First-principles data

Within B3LYP-D4/C-PCM, the first intermediate of Br2-mediated aqueous oxidation of the Zn-Te bond in Zn(OH)(H2O)2-TeH, a cluster representing ZnTe (3 further explicit waters, etchant at 1 mol/L, multistep oxidation; at this point: with the bond whole and no new group other than water on the metal) is found to have an interatomic distance r(Zn-Te) for the bond to the departing group of 2.685 Å.